The reaction [C6H6N]* + Hf(MeCp)2Me2 → Me* + [C6H6N]Hf(MeCp)2Me (Hf(MeCp)2Me2 = dimethylbis(methylcyclopentadienyl)hafnium) at a full inhibitor layer of aniline (bound by aniline + OH* → C6H6N* + H2O; 4.2 per nm²), less one molecule per cell, on OH-terminated amorphous HfO2 (6.7 OH nm⁻²) (surface cell area 1.19 nm², p = 10 Pa) was studied in transition-state theory on HSE06-D3(BJ)//r²SCAN+rVV10 (remark: not checked against measurements; from a constrained structure, not a true saddle; one patch of a glass that a learned potential made; with estimated vibrations), where its log₁₀ of the net reaction rate per surface site (s⁻¹) at 150 °C, side reactions ignored equals -15.5, its log₁₀ of the net reaction rate per surface site (s⁻¹) at 250 °C, side reactions ignored equals -13.1 and its log₁₀ of the net reaction rate per surface site (s⁻¹) at 350 °C, side reactions ignored equals -11.5.